With r²SCAN, we obtain for BeTc$_5$Si$_2$ [I4/mcm] a formation energy per atom of -0.37 eV per atom. With HSE06, we obtain for Sr$_2$Te$_7$O$_{16}$ [C2] a volume per atom of 17.2 Å³/atom. Calculations on a Pt$_2$BaB$_2$(103) slab [I4/mmm] with LDA yield a surface energy σ of 1.02 J/m^2. With r2SCAN+rVV10, we obtain for the (010) facet of BiO(IO$_3$) (bismuth oxyiodate) [Pca2$_1$] a VBM depth below vacuum of 6.13 eV. With r²SCAN, we obtain for Sc$_3$LiO$_3$ [Pm$\bar{3}$m] a shear modulus of 45 GPa and an elastic modulus (E) of 122 GPa. With r²SCAN, we obtain for AlMg$_2$Y$_2$LiB$_{12}$ [Pnma] a minimum plasma energy ħω_p over all directions of 1.43 eV, a ħω_p (largest principal component) of 4.80 eV, an a-axis plasma frequency of 1.43 eV, a plasma frequency for light polarized along b of 1.62 eV, a c-axis plasma energy ħω_p of 4.80 eV and an rms group velocity of electrons at the Fermi energy of 5.54 10⁵ m/s. Calculations on NaIn5Te8 [I-4m2] with r2SCAN+rVV10 yield a bulk elastic modulus of 26 GPa. With Boltzmann equation in r2SCAN+rVV10, we obtain for Au$_2$PdSiSe$_4$ [Ibam] (temperature: 300) a directionally averaged lattice thermal conductivity κ$_L$ at 300 K from the r2SCAN phonon BTE of 2.12 W/m-K, a 300 K lattice thermal conductivity (LTC) in the lowest-κ direction from r2SCAN Boltzmann transport calculations of 0.78 W/m-K, a lattice thermal conductivity anisotropy ratio κ$_{max}$/κ$_{min}$ at 300 K (BTE, r2SCAN) of 3.74, a mean ratio of phonon line width to phonon frequency at 300 K (DFT-BTE, r2SCAN) of 2.58 % and a coherence fraction κ$_C$/(κ$_P$ + κ$_C$) at 300 K from r2SCAN BTE calculations of 3.34 %. Calculations on NiVMgLi$_5$As$_4$ [I222] with r2SCAN+rVV10 yield a formation energy per atom of -0.66 eV per atom. With r²SCAN, we obtain for AlGa$_3$Ni$_3$ [R3m] a magnetization M of 0.00 μB per atom. With r²SCAN, we obtain for ordered NiIn$_{0.5}$Ga$_{0.5}$ [Pmm2] (NM calculation) a volume per atom of 15.4 Å³/atom. With r²SCAN, we obtain for Ga$_3$In$_3$Tl$_2$Te$_{14}$ [I$\bar{4}$] a magnetization M of 0.00 μB per atom.